1. tetragonal RhPt2Zn (#119): PET-OMat-S (machine-learned potential) shear modulus (Hill average) 68.10 GPa, Young's modulus (Hill average) 184.0 GPa, elastic constant C11 267.9 GPa, elastic constant C12 173.4 GPa, elastic constant C13 177.3 GPa, elastic constant C33 264.2 GPa
2. tetragonal TiAgCu (#107): BEEF-vdW volume 16 Å³ per atom
3. rhombohedral ordered Ba0.25Ca0.75Ge2 (#155): r2SCAN (remark: without LO-TO splitting) highest zone-center phonon 248 cm⁻¹
4. Ta2WB6 (R-3m): AM05 volume 9 Å³ per atom
5. NaAg4Br5 (I4/mmm), +1.6% biaxial strain in the (001) plane: GFN1-xTB (tight binding) calculated band gap 1.8 eV
6. tetragonal TaMo8 (#139): PBEsol lowest optical phonon at the zone centre (negative if imaginary) 127.4 cm⁻¹
7. trigonal SrBiAsO6 (#149): PBEsol lowest optical phonon at the zone centre (negative if imaginary) 107.2 cm⁻¹, mean electronic relative permittivity 4.225, long-wavelength refractive index (mean over directions) 2.055, birefringence (extraordinary less ordinary index) -0.368
8. rhombohedral SrPdCuZn (#160): PET-OMAD-S (machine-learned potential) lowest optical phonon at the zone centre (negative if imaginary) 65.70 cm⁻¹